DFT results

Stillinger-Weber (force field) gives ordered Cd0.5Zn0.5S [P3m1] (ε_biax = +2.4% in the (0001) plane) an energy relative to the unstrained structure of 12.04 meV atom⁻¹ and a ⟨σ_∥⟩ (tension positive) of 3.543 GPa.

r²SCAN+D3(BJ) gives ZrGeTe4 [Cmc21] (uniaxially strained by -3.6% along [001], zero transverse strain) an energy relative to the unstrained structure of 10.02 meV atom⁻¹ and a σ_uniaxial (tensile > 0) of -3.073 GPa.

PET-MAD-S 1.6 (machine-learned potential) predicts that Si3Ge2Sn [P3m1] ([1-100] axis strained uniaxially by +0.75%) has an energy relative to the unstrained structure of 0.367 meV atom⁻¹ and a σ_uniaxial (tensile > 0) of 0.731 GPa.

PBEsol gives phenacite-type Ge3N4 (ε_biax = -1.5% in the (0001) plane) an energy relative to the unstrained structure of 7.166 meV atom⁻¹ and a ⟨σ_∥⟩ (tension positive) of -6.245 GPa.

PET-OMat-S (machine-learned potential) predicts that NiPdPtFe [Cmmm] (ε_biax = +1.5% in the (001) plane) has an energy relative to the unstrained structure of 6.155 meV atom⁻¹ and a ⟨σ_∥⟩ (tension positive) of 4.785 GPa.

bond-order (force field) gives ZnCd2Te3 [Imm2] ([001] axis strained uniaxially by -0.75%) an energy relative to the unstrained structure of 0.199 meV atom⁻¹ and a σ_uniaxial (tensile > 0) of -0.269 GPa.

optB88-vdW gives γ-InSe [R3m] (+1% uniaxial strain along [0001]) an energy relative to the unstrained structure of 0.266 meV atom⁻¹ and a σ_uniaxial (tensile > 0) of 0.269 GPa.

SevenNet-l3i5 (machine-learned potential) predicts that ordered Cd0.5Zn0.5Te [P3m1] ([1-100] axis strained uniaxially by +1.6%) has an energy relative to the unstrained structure of 0.975 meV atom⁻¹ and a σ_uniaxial (tensile > 0) of 0.597 GPa.

GFN1-xTB (tight binding) predicts that Ga6SbAs5 [P3m1] (+4.5% biaxial strain in the (11-20) plane) has an energy relative to the unstrained structure of 32.85 meV atom⁻¹ and a ⟨σ_∥⟩ (tension positive) of 4.511 GPa.

PET-OMAD-S (machine-learned potential) gives NbTa2VC4 [Pmm2] ([100] axis strained uniaxially by -2.25%) an energy relative to the unstrained structure of 6.472 meV atom⁻¹ and a σ_uniaxial (tensile > 0) of -8.956 GPa.

MACE-MPA-0 (machine-learned potential) gives NiLa2S4 [I4/mmm] (uniaxially strained by -3% along [001], zero transverse strain) an energy relative to the unstrained structure of 9.878 meV atom⁻¹ and a σ_uniaxial (tensile > 0) of -4.687 GPa.

LAK gives Sc2YN3 [I4/mmm] ((001) biaxial strain, ε_∥ = +2.4%, ε_⊥ = 0) an energy relative to the unstrained structure of 18.69 meV atom⁻¹ and a ⟨σ_∥⟩ (tension positive) of 9.316 GPa.

PBEsol predicts that Al2In2PAs3 [Cm] ([010] axis strained uniaxially by -2.4%) has an energy relative to the unstrained structure of 4.248 meV atom⁻¹ and a σ_uniaxial (tensile > 0) of -2.303 GPa.

PBEsol gives InSc2N3 [Immm] ([010] axis strained uniaxially by -3%) (remark: doubtful: it includes the strain energy of another functional's geometry) an energy relative to the unstrained structure of 2.369 meV atom⁻¹.

MACE-MPA-0 (machine-learned potential) gives Pd3Rb2Te4 [Fddd] ([100] axis strained uniaxially by +1%) an energy relative to the unstrained structure of 0.155 meV atom⁻¹ and a σ_uniaxial (tensile > 0) of 0.157 GPa.

PBEsol gives ordered InAs0.5P0.5 [P-4m2] (ε_biax = -1.2% in the (001) plane) an energy relative to the unstrained structure of 1.993 meV atom⁻¹ and a ⟨σ_∥⟩ (tension positive) of -1.012 GPa.

rVV10 predicts that h-BN [P63/mmc] ((0001) biaxial strain, ε_∥ = +2.4%, ε_⊥ = 0) has an energy relative to the unstrained structure of 32.20 meV atom⁻¹ and a ⟨σ_∥⟩ (tension positive) of 22.39 GPa.

PBEsol gives CdGeN2 [P3m1] (+3% biaxial strain in the (10-10) plane) an energy relative to the unstrained structure of 17.23 meV atom⁻¹ and a ⟨σ_∥⟩ (tension positive) of 6.748 GPa.

LDA gives BeLiP [P4/nmm] (ε_biax = +1.5% in the (001) plane) an energy relative to the unstrained structure of 3.199 meV atom⁻¹ and a ⟨σ_∥⟩ (tension positive) of 2.679 GPa.

PBEsol gives ordered MgSe0.75Te0.25 [P3m1] ([1-100] axis strained uniaxially by +1.6%) an energy relative to the unstrained structure of 0.843 meV atom⁻¹ and a σ_uniaxial (tensile > 0) of 0.626 GPa.

PBE predicts that M'-TaYO4 [P2/c] (uniaxially strained by +1% along [010], zero transverse strain) has an energy relative to the unstrained structure of 0.364 meV atom⁻¹ and a σ_uniaxial (tensile > 0) of 1.291 GPa.

PET-OMAD-S (machine-learned potential) predicts that C3Si [P-4m2] (ε_biax = +1% in the (001) plane) has an energy relative to the unstrained structure of 2.799 meV atom⁻¹ and a ⟨σ_∥⟩ (tension positive) of 5.563 GPa.

PET-OMat-S (machine-learned potential) predicts that NbTaNa2O6 [P4/mmm] ([110] axis strained uniaxially by +3.6%) has an energy relative to the unstrained structure of 11.18 meV atom⁻¹ and a σ_uniaxial (tensile > 0) of 7.886 GPa.

rigid-ion Morse (force field) predicts that Zr5SrBa4O15 [Cmmm] (ε_biax = +1.5% in the (001) plane) has an energy relative to the unstrained structure of 8.302 meV atom⁻¹ and a ⟨σ_∥⟩ (tension positive) of 5.788 GPa.